orthorhombic GeSbSe in Pnna, #52, carriers: electrons
functional: hybrid DFT (HSE06)
smallest vertical energy difference, up to 5 eV, between the electron band and the next band near the conduction band edge in HSE06: 0.06 eV
HSE06 limited electron DOS mass: 0.81 mₑ

chalcopyrite cadmium silicon diarsenide
functional: hybrid DFT (HSE06)
smallest vertical energy difference, up to 5 eV, between the electron band and the next band near the conduction band edge in HSE06: 0.22 eV

rhombohedral Ca2HfSnN4 in R-3m, #166
functional: hybrid DFT (HSE06)
smallest vertical energy difference, up to 5 eV, between the electron band and the next band near the conduction band edge in HSE06: 2.07 eV
HSE06 limited electron DOS mass: 1.27 mₑ

rhombohedral Ca2ZrSnN4 in R-3m, #166
functional: hybrid DFT (HSE06)
smallest vertical energy difference, up to 5 eV, between the electron band and the next band near the conduction band edge in HSE06: 2.23 eV
HSE06 limited electron DOS mass: 1.30 mₑ

MnAlSi in P4/nmm
functional: hybrid DFT (HSE06)
smallest vertical energy difference, up to 5 eV, between the electron band and the next band near the conduction band edge in HSE06: 0.64 eV

monoclinic In3AsSe3 in Cm, #8
functional: hybrid DFT (HSE06)
smallest vertical energy difference, up to 5 eV, between the electron band and the next band near the conduction band edge in HSE06: 1.03 eV

orthorhombic Mg2TiS4 in Cmmm, #65
functional: hybrid DFT (HSE06)
smallest vertical energy difference, up to 5 eV, between the electron band and the next band near the conduction band edge in HSE06: 0.96 eV
HSE06 limited electron DOS mass: 0.76 mₑ

tetragonal AgMg2InTe4 in I-42m, #121
functional: hybrid DFT (HSE06)
smallest vertical energy difference, up to 5 eV, between the electron band and the next band near the conduction band edge in HSE06: 1.09 eV
heavier of the HSE06 electron and hole DOS masses: 1.04 mₑ

tetragonal CuTeBr in P4122, #91, carriers: electrons
functional: hybrid DFT (HSE06)
smallest vertical energy difference, up to 5 eV, between the electron band and the next band near the conduction band edge in HSE06: 0.24 eV
HSE06 limited electron DOS mass: 0.51 mₑ

Ba3Si4P6 in P21/m
functional: hybrid DFT (HSE06)
smallest vertical energy difference, up to 5 eV, between the electron band and the next band near the conduction band edge in HSE06: 0.44 eV
HSE06 limited electron DOS mass: 0.67 mₑ

cubic diantimony trioxide (Sb2O3) in Fd-3m, #227
functional: hybrid DFT (HSE06)
smallest vertical energy difference, up to 5 eV, between the electron band and the next band near the conduction band edge in HSE06: 0.00 eV

InSiPS in P63mc
functional: hybrid DFT (HSE06)
smallest vertical energy difference, up to 5 eV, between the electron band and the next band near the conduction band edge in HSE06: 0.00 eV
HSE06 limited electron DOS mass: 3.02 mₑ